Task: estimate the r2SCAN result for Ga6Al2TeSe7 (space group P3m1) (+1% biaxial strain in the (10-10) plane).
Answer: orientationally averaged effective hole mass (harmonic average) 0.280 m_0

Q: What does PBE give for orthorhombic H4K3Na (space group Pmmm)?
A: The orientationally averaged effective hole mass (harmonic average) is 1.302 m_0, the isotropic shear modulus μ (Hill approximation) is 11.12 GPa, the Young's modulus E in the Hill approximation is 26.87 GPa, the ν (Hill average) is 0.208 and the polycrystalline P-wave velocity is 4.585 km s⁻¹.

Task: estimate the mBJ result for 2H-aluminum nitride (+2% uniaxial strain parallel to [0001]).
Answer: orientationally averaged effective hole mass (harmonic average) 0.850 m_0

Q: What does PBEsol give for hexagonal GaInN2 (space group P63mc) (external pressure of 6 GPa)?
A: The orientationally averaged effective hole mass (harmonic average) is 0.691 m_0.

Q: What does PBEsol give for triclinic Ca2H4MgO10Sb2 (space group P-1) (remark: doubtful)?
A: The orientationally averaged effective hole mass (harmonic average) is 4.088 m_0.

Q: What does PBE give for monoclinic AlGa3Se6 (space group Cm) (remark: doubtful)?
A: The orientationally averaged effective hole mass (harmonic average) is 0.791 m_0.

Task: estimate the PBE result for rhombohedral Pb7S4Se3 (space group R3m) (remark: doubtful).
Answer: orientationally averaged effective hole mass (harmonic average) 0.142 m_0

Q: What does rev-vdW-DF2 give for rhombohedral AlGa2LuS6 (space group R3)?
A: The orientationally averaged effective hole mass (harmonic average) is 0.896 m_0.